Computed values

A C atom (bonded to 3 H, and to Si of the surface) of intact adsorbed AlMe3 on dehydrated amorphous SiO$_{2}$ with strained, exposed Si sites and 1.4 free OH/nm² (adsorbed at a surface density of 0.69 × 10¹⁴ per cm²) was studied in r2SCAN on r2SCAN+rVV10 geometries (remark: one small patch, and a learned potential made the glass; the surface is metastable, as it has a lower form; partly dissociated, with a bond stretched by over 18%; at best metastable, as a reacted form is lower), where its Bader charge of C (ground state) equals -0.85 e, its Bader charge of C (with the core hole, counting its charge) equals -1.47 e and its adsorbate's gain of Bader electrons with the core hole (which overstates the charge transfer) equals 0.19.